Calculated properties

Compound  Space group  System  Functional  Remark  Ordinary weak-field Hall coefficient at 295 K (negative if electron-like) (field along a) [×10⁻¹⁰ m³/C]  Ordinary weak-field Hall coefficient at 295 K (negative if electron-like) (field along c) [×10⁻¹⁰ m³/C]  Ordinary weak-field Hall coefficient at 295 K (negative if electron-like) (averaged over directions) [×10⁻¹⁰ m³/C]
Lu2Au2In  P4/mbm  r2SCAN structure  r2SCAN + Boltzmann transport with a constant mean free path  this method missed its lab check; the bands' parts of the mean Hall coefficient nearly cancel, so unequal scattering could change even its sign; so anisotropic that a polycrystal's value can lie far from the mean  2.51  -2.74  0.761
Hf2Ni  I4/mcm  crystal structure from r2SCAN  r2SCAN + Boltzmann transport with a constant relaxation time  this method missed its lab check on Hall coefficients for a constant mean free path; a component's sign depends on the scattering that is assumed  1.29  -1.24  0.448